Fe2RhO in P3m1 | r²SCAN | total magnetic moment per atom 0.00 μ_B/atom
AgCuF3 in P6_3/mmc, no. 194 | r²SCAN | total magnetic moment per atom 0.00 μ_B/atom
LiFe2I6 in C2/c | r²SCAN+U+rVV10 | total magnetic moment per atom 0.00 μ_B/atom
Ba8SrPd4 in C2/m | r²SCAN | total magnetic moment per atom 0.04 μ_B/atom